crystal & space group & system & functional & remark & square-wire resistivity at 295 K and 5 nm linewidth [μΩ·cm] & square-wire resistivity at 295 K and 10 nm linewidth [μΩ·cm] & square-wire resistivity at 295 K and 20 nm linewidth [μΩ·cm] \\
\hline
D1a Ni4W & - & (001) single crystal, in-plane transport perpendicular to [100], fully diffuse surface scattering (p = 0) & r²SCAN + a Boltzmann size-effect model & not checked against measurements; its bulk resistivity comes from a calculation that missed its lab check & 63.2 & 47.6 & 39.8 \\
orthorhombic CoYGe2 & Cmcm & (111) single crystal, in-plane transport perpendicular to [10-1], fully diffuse surface scattering (p = 0) & r²SCAN + a Boltzmann size-effect model & not checked against measurements; its bulk resistivity comes from a calculation that missed its lab check & 161 & 106 & 79.4 \\